DFT results

transition-state theory on r2SCAN+rVV10 predicts that the reaction C2H5S* + H2O → EtSH + OH* at a full inhibitor layer of ethanethiol (bound by EtSH + OH* → C2H5S* + H2O; 3.3 per nm²) on amorphous HfO2 with 6.7 OH per nm² (1.19 nm² cell, gas at 10 Pa) (remark: this method missed its lab check on layers' densities and losses; one patch of a glass that a learned potential made; the reference surface relaxed to a lower form; the saddle may be that of another motion) has a log10(net TOF / s⁻¹) at 150 °C, without competing reactions of 0.4, a log10(net TOF / s⁻¹) at 250 °C, without competing reactions of 0.3, a log10(net TOF / s⁻¹) at 350 °C, without competing reactions of 0.3 and a log10(net TOF / s⁻¹) at 450 °C, without competing reactions of 0.3.

transition-state theory on r2SCAN+rVV10 gives the reaction Ta(NtBu)(NMe2)3 → Ta(NtBu)(NMe2)2* + NMe2* (Ta(NtBu)(NMe2)3 = (tert-butylimido)tris(dimethylamido)tantalum) at a full inhibitor layer of butanethiol (bound by BuSH → C4H9S* + ½ H2; 5.9 per nm²) on bare Mo(110) (1.54 nm² cell, gas at 10 Pa) (remark: not checked against measurements; from a constrained structure, not a true saddle; with estimated vibrations) a log10 of the prefactor of the reaction from the adsorbed state in s⁻¹ at 250 °C of 9.7 and a base-10 logarithm of the unimolecular rate constant from the adsorbed state in s⁻¹ at 250 °C of -68.2.

transition-state theory on rev-vdW-DF2//r2SCAN+rVV10 gives the reaction MoO2Cl2 → MoO2Cl* + Cl* at a full inhibitor layer of aniline (bound by aniline + OH* → C6H6N* + H2O; 3.3 per nm²) on La2O3(0001) (hexagonal, hydroxylated, 10.0 OH/nm²) (1.20 nm² cell, gas at 10 Pa) (remark: not checked against measurements; from a constrained structure, not a true saddle; the constraint may raise the top; the slab has a lower form; the surface has many forms, and lower ones may exist; with estimated vibrations) a base-10 logarithm of the unimolecular rate constant from the adsorbed state in s⁻¹ at 400 °C of 5.1.

optB88-vdW//r2SCAN+rVV10 predicts that the reaction [C7H5O2]* + MoCl5 → Cl* + [C7H5O2]MoCl4 at a full inhibitor layer of benzoic acid (bound by PhCOOH + OH* → C7H5O2* + H2O; 3.4 per nm²), less one molecule per cell, on a-SiO2 with an OH site density of 4.1 sites/nm² (1.45 nm² cell) (remark: not checked against measurements; one patch of a glass that a learned potential made; the slab has a lower form) has a transition-state energy referenced to the reactants at infinite separation of 0.60 eV, a barrier height measured from the adsorbed state of 2.09 eV, an energy change of reaction from isolated reactants to adsorbed products of -0.67 eV and an overall energy change of reaction from isolated reactants to isolated products of 0.32 eV.

transition-state theory on r2SCAN+rVV10 predicts that the reaction [C6H5FN]* + MoCl5 → Cl* + [C6H5FN]MoCl4* at a full inhibitor layer of FC6H4NH2 (bound by FC6H4NH2 → C6H5NF* + ½ H2; 2.7 per nm²) on bare W(110) (1.48 nm² cell, gas at 10 Pa) (remark: not checked against measurements; each molecule is taken to wait as the bound ion; from a constrained structure, not a true saddle; the adsorbed precursor is ionized, so this holds only at about one per cell; with estimated vibrations) has an Arrhenius parameter Ea for the rate constant from the adsorbed state at 400 °C of 0.80 eV, a log10 of the prefactor of the reaction from the adsorbed state in s⁻¹ at 400 °C of 11.4, a base-10 logarithm of the unimolecular rate constant from the adsorbed state in s⁻¹ at 400 °C of 5.4 and a log10 of the site-normalised forward rate (s⁻¹) at 400 °C, reverse step neglected of 4.0.

rev-vdW-DF2//r2SCAN+rVV10 predicts that the reaction Si-H* + MoOCl4 → Si-(MoOCl4·H)* on NH2- and H-passivated Si(100)-(2×1) with one of each on every dimer and the NH2 groups lined up on a single side of the row (1.18 nm² cell) (remark: not checked against measurements) has an energy change of reaction from isolated reactants to adsorbed products of -0.67 eV.

RPBE//r2SCAN+rVV10 gives the reaction Si(nPr)(OMe)3 → C6H15O3Si* + H* (by C-H scission, with the H going to the surface's N; Si(nPr)(OMe)3 = trimethoxy(propyl)silane) on bare cubic-phase TaN(100) with a distortion (1.54 nm² cell) (remark: not checked against measurements; a structure isn't fully relaxed; its electronic state is in doubt; the ideal slab's distortion is peculiar to this cell) an energy change of reaction from isolated reactants to adsorbed products of 0.37 eV.

transition-state theory on optB88-vdW//r2SCAN+rVV10 gives tetrakis(dimethylamido)hafnium adsorbed on a full inhibitor layer of butanal (bound by butanal → C4H7O* + ½ H2; 6.1 per nm²), less one molecule per cell, on clean Co(0001) surface (1.47 nm² cell, gas at 10 Pa) (remark: not checked against measurements; the reference layer relaxed to a lower form; with estimated vibrations) a log10 of the equilibrium fractional coverage of the molecular (non-dissociated) precursor state at 250 °C, ignoring its reactions of -7.9.

r2SCAN+rVV10 predicts that the reaction Al(iBu)3 → AlC8H18* + C4H8* + H* (in which further bonds part too; Al(iBu)3 = triisobutylaluminium) on bare Cu(111) (1.48 nm² cell) (remark: this method missed its lab check on barriers; a lower path may exist) has a barrier height measured from the adsorbed state of 0.90 eV and a transition-state energy referenced to the reactants at infinite separation of -0.93 eV.

transition-state theory on rev-vdW-DF2//r2SCAN+rVV10 gives GaCl3 adsorbed on a full inhibitor layer of butanethiol (bound by BuSH → C4H9S* + ½ H2; 5.6 per nm²) on bare TiN(100) surface (1.78 nm² cell, gas at 10 Pa) (remark: not checked against measurements; the reference layer relaxed to a lower form; with estimated vibrations) a log10 of the equilibrium fractional coverage of the molecular (non-dissociated) precursor state at 250 °C, ignoring its reactions of -9.9.

rev-vdW-DF2//r2SCAN+rVV10 predicts that the reaction [C4H9S]* + MoO2Cl2 → Cl* + [C4H9S]MoO2Cl at a full inhibitor layer of butanethiol (bound by BuSH → C4H9S* + H*; 4.4 per nm²) on adsorbate-free (010) face of NiSi (Miller indices referred to the Pnma cell with b shortest) (1.13 nm² cell) (remark: not checked against measurements; from a constrained structure, not a true saddle; the products lie above the transition state; the slab has a lower form; the top is only an upper limit; the top may be a constrained point on the way into the layer) has a transition-state energy referenced to the reactants at infinite separation of -0.15 eV.

transition-state theory on HSE06-D3(BJ)//r2SCAN+rVV10 gives the reaction [C2H5O]* + MoO2Cl2 → Cl* + [C2H5O]MoO2Cl at a full inhibitor layer of ethanol (bound by EtOH + OH* → C2H5O* + H2O; 3.4 per nm²), less one molecule per cell, on amorphous MoO3 with 4.1 OH per nm² (a model of molybdenum's native oxide) (1.46 nm² cell, gas at 10 Pa) (remark: not checked against measurements; from a constrained structure, not a true saddle; one patch of a glass that a learned potential made; the constraint may raise the top; the products lie above the transition state; with estimated vibrations) an Arrhenius parameter Ea for the rate constant from the adsorbed state at 400 °C of 0.49 eV, a base-10 logarithm of the unimolecular rate constant from the adsorbed state in s⁻¹ at 400 °C of 9.6 and a log10 γ (γ = reaction probability per collision) at 400 °C of -3.4.

transition-state theory on HSE06-D3(BJ)//r2SCAN+rVV10 gives the reaction O-H* + Ru(tmm)(CO)3 → O-Ru(CO)3(tmm·H)* (Ru(tmm)(CO)3 = tricarbonyl(trimethylenemethane)ruthenium) at a full inhibitor layer of aniline (bound by aniline + OH* → C6H6N* + H2O; 3.6 per nm²) on wurtzite-structure (B4) CoO(0001) with 5.7 bridging OH per nm², standing in for the native oxide of cobalt (1.40 nm² cell, gas at 10 Pa) (remark: not checked against measurements; an upper limit; from a constrained structure, not a true saddle; the true top may be higher; with estimated vibrations) a base-10 logarithm of the unimolecular rate constant from the adsorbed state in s⁻¹ at 250 °C of -17.6.

transition-state theory on optB88-vdW//r2SCAN+rVV10 (no better than guessing on published processes) gives the initial uptake of (1-ethyl-1,4-cyclohexadiene)(ethylbenzene)ruthenium with no inhibitor on bare Ru(0001) versus amorphous Al2O3 with 7.2 F per nm² (precursor at 10 Pa) (remark: r2SCAN+rVV10 missed its lab check on sticking probabilities; first steps on ideal surfaces, not a film's selectivity; one patch of a glass that a learned potential made; the slab has a lower form; this approach missed its lab check on selectivity; uptake on Ru(0001) may be too high; uptake on fluorinated Al2O3 is rough) a log10(r(Ru(0001))/r(fluorinated Al2O3)) at 250 °C of 8.8 and a log10(r(Ru(0001))/r(fluorinated Al2O3)) at 350 °C of 7.9.

transition-state theory on rev-vdW-DF2//r2SCAN+rVV10 gives the reaction MoF6 → MoF5(Cl)* + F* (in which the surface's Si-Cl bond parts, with what it took from the surface in brackets) on (0001) face of beta-Si3N4 with a mixed termination of 6.0 Cl and 6.0 NH per square nanometre (1.50 nm² cell, gas at 10 Pa) (remark: this method missed its lab check on sticking probabilities) an Arrhenius parameter Ea for the rate constant from the adsorbed state at 250 °C of 1.74 eV, a base-10 logarithm of the unimolecular rate constant from the adsorbed state in s⁻¹ at 250 °C of -5.9 and a log10 γ (γ = reaction probability per collision) at 250 °C of -20.3.

transition-state theory on r2SCAN+rVV10 gives the reaction Ru(dmbd)(CO)2* + H2 → Ru(dmbd)(CO)2(H2) (which leaves the surface) on hydroxylated monoclinic ZrO2(-111), with 4.5 bridging OH per nm², carrying the product of Ru(dmbd)(CO)3 → Ru(dmbd)(CO)2* + CO (1.33 nm² cell, gas at 10 Pa) (remark: not checked against measurements) a log10 k_des (k_des in s⁻¹) for the gaseous product at 250 °C of 12.2 and a log10 γ (γ = reaction probability per collision) at 250 °C of -6.9.

transition-state theory on HSE06-D3(BJ)//r2SCAN+rVV10 gives the reaction O-[C3H9Si]* + Ru(EtCp)2 → O-Ru(EtCp)* + [C3H9Si]EtCp (Ru(EtCp)2 = bis(ethylcyclopentadienyl)ruthenium) at a full inhibitor layer of (dimethylamino)trimethylsilane (bound by SiMe3(NMe2) + H* → SiC3H9* + C2H7N; 2.5 per nm²), less one molecule per cell, on NH2/OH/NH-terminated amorphous Si2N2O (1.7, 3.4 and 3.4 groups/nm², respectively) (1.18 nm² cell, gas at 10 Pa) (remark: not checked against measurements; a higher saddle may lie on the way; from a constrained structure, not a true saddle; its edge-sharing tetrahedra may be unusually reactive; one patch of a glass that a learned potential made; the slab has a lower form; with estimated vibrations) a log10(net TOF / s⁻¹) at 150 °C, without competing reactions of -44.5, a log10(net TOF / s⁻¹) at 250 °C, without competing reactions of -36.3 and a log10(net TOF / s⁻¹) at 350 °C, without competing reactions of -30.7.